First-principles data

Task: estimate the DFT-r2SCAN result for a Si dangling bond (backed by three Si, a centre of the Pb family) with B in place of the Si near the interface of SiO2/Si0.75Ge0.25(110) interface with the Si0.75Ge0.25 strained to Si (located in Si0.75Ge0.25, interface 2 at a distance of 0.8 Å) (remark: one site in one model; one charge is only metastable; the same calculation in HSE06 missed its lab check).
Answer: trap energy ET − EV for the 0/-1 transition, with respect to the Si0.75Ge0.25 valence band 0.61 eV

Task: estimate the DFT-HSE06 result for Cu on Si's site near the interface of pseudomorphic Si0.75Ge0.25 on Si(001) (depth 2.0 Å in Si0.75Ge0.25 from interface 1, 4 Si nearest neighbours) (remark: one site in one model).
Answer: trap energy ET − EV for the 0/-1 transition, with respect to the Si0.75Ge0.25 valence band 0.22 eV, trap level (0/-1) below EC of Si0.75Ge0.25 0.69 eV, energy of the 0/-1 charge transition level above the valence-band maximum of silicon 0.48 eV, (0/-1) charge transition level below the CBM of Si 0.65 eV, trap energy ET − EV for the -1/-2 transition, with respect to the Si0.75Ge0.25 valence band 0.72 eV and trap level (-1/-2) below EC of Si0.75Ge0.25 0.19 eV

Task: estimate the DFT-r2SCAN result for the S_Si defect near the interface of a HfO2/SiO2 stack on Si-strained Si0.75Ge0.25(001) (interface 1 (upper (001) face of Si0.75Ge0.25 under SiO2), 2.5 Å into Si0.75Ge0.25) (remark: one site in one model; includes a wider rearrangement of the stack; the same calculation in HSE06 missed its lab check).
Answer: trap energy ET − EV for the +1/0 transition, with respect to the Si0.75Ge0.25 valence band 0.45 eV